First-principles data

crystal, space group, case, functional, result
PbVO4 (lead vanadium oxide), C2/c, -, r2SCAN+U, calculated electronic band gap 2.2 eV
Fe-Cu-Al compound FeCuAl2, Fm-3m, (210) surface, r²SCAN, surface energy γ 1.8 J m⁻²
Cu29Se4 (copper selenide), P4mm, -, r2SCAN+rVV10, formation energy per atom 0.0 eV/atom
RhIrP (rhodium iridium phosphide), F-43m, (110) surface, r²SCAN, work function 4.9 eV
GdIn7SSe19, P2_1, (10-1) surface, r²SCAN, surface energy γ 0.1 J m⁻²
B20CaMo4Sn3Zr8, P-3m1, -, r²SCAN, density ρ 6.51 g/cm^3; ΔE vs. competing phases 72 meV atom⁻¹; energy of cohesion 6.44 eV/atom; DOS at the Fermi level 0.21 per eV per atom
Ca4GdNO4, I4/m, -, HSE, calculated Eg (direct) 2.39 eV; calculated band gap including spin-orbit coupling 2.39 eV
CaY2C6 (calcium yttrium carbide), I4/mmm, -, r²SCAN, formation energy per atom -0.3 eV/atom
BaCu2O2, I41/amd, -, HSE, formation energy per atom -1.4 eV/atom
Lu-Ni-Ag compound LuNi4Ag, F-43m, -, r²SCAN, formation energy per atom -0.3 eV/atom
Na2(BH4)Cl, P-3m1, -, HSE, calculated Eg (direct) 6.69 eV
LiC32O4N2H33, P1, (100) surface, r2SCAN+D4, surface energy γ 0.1 J m⁻²